DFT results

Within DFT (PBEsol), a Pb dopant on an In site (Pb_In) in rhombohedral GaInO4Zn (R3m) (ordered model, charge +1) is found to have an on-site spring constant k_min of lead in the most compliant direction of 12.5 eV/Å², an intermediate principal on-site spring constant k_mid of lead of 23.4 eV/Å² and a maximum principal value of the onsite force-constant tensor Φ_ii of the lead atom of 23.4 eV/Å².